First-principles data

Formula	Symmetry	System	Functional	Remark	Result
perovskite CsCdF3	-	substitutional O impurity at the F site, 4.17% O doping	HSEsol	-	computed energy gap between occupied and unoccupied states 2.877 eV; net magnetic moment of the simulation cell (spin only) 1 Bohr magnetons; maximum site-projected spin moment 0.757 Bohr magnetons
(001) TiN surface	-	6.4 Å thin film	DFT-PBE	-	D(E) averaged from about 0.2 eV below to about 0.2 eV above EF 0.417 states/eV per atom
CaInAs	R3m, rhombohedral	-	DFT-PBEsol	-	computed band gap 0.00 eV
Sc2BC2	-	film, in (110) orientation,, approximately 9 Å thick	vdW-DF-C09	-	vacuum work function 3.30 eV
SnSi5C6	P31m	Ge substituting for Si (site 2 of 2), 1 in 15	AM05	doubtful: it includes the strain energy of another functional's geometry	substitution energy E_sub 1.18 eV
La4Mg3Zn	Im-3m, cubic	-	DFT-r2SCAN	-	volume 30.0 Å3/atom
(010) Ge3SSeTe surface	Cm, monoclinic	10.0 Å thin film	DFT-PBE	-	electron affinity (EA) 4.25 eV
WSSe	R3m, rhombohedral	two-dimensional crystal, 3-layer slab	HSE06@PBE	doubtful	electron affinity (EA) 2.97 eV